First-principles data

Q: What does r²SCAN give for Y8P3SeS4 (R-3m, rhombohedral)?
A: The formation enthalpy is -2.15 eV per atom.

Task: estimate the r²SCAN result for La2Pd4AuGa3 (P-4m2, tetragonal).
Answer: formation enthalpy -0.81 eV per atom

Q: What does r²SCAN give for La6Ga2Si (Immm, orthorhombic)?
A: The formation enthalpy is -0.45 eV per atom.

Q: What does r²SCAN give for KTlMg2F6 (P4/mmm, tetragonal)?
A: The formation enthalpy is -3.32 eV per atom.

Task: estimate the r²SCAN result for Ti5Ru4Zn (P4/mmm, tetragonal).
Answer: formation enthalpy -0.71 eV per atom

Q: What does r²SCAN give for K2Li2ThO4 (C2/m, monoclinic)?
A: The formation enthalpy is -2.49 eV per atom.

Task: estimate the r2SCAN+rVV10 result for MnAt2 (P-3m1, trigonal).
Answer: formation enthalpy -0.58 eV per atom

Task: estimate the r2SCAN+U result for CsK2UF6 (R3, rhombohedral).
Answer: formation enthalpy -3.34 eV per atom